Crystal  Symmetry  Theory  Result
TlAg<sub>2</sub>AsSe<sub>4</sub>  I222, orthorhombic  r2SCAN+rVV10  reflectivity (450 nm) 34 %; reflectivity (550 nm) 33 %; reflectivity (633 nm) 32 %; reflectivity (650 nm) 31 %
TlY(SO4)2  C2/m  r2SCAN shifted to the HSE06 gap+SOC  long-wavelength refractive index 1.64; electronic dielectric constant 2.67; n at 589 nm 1.65; static electronic birefringence 0.024; birefringence Δn at 589 nm 0.025; Abbe coefficient 50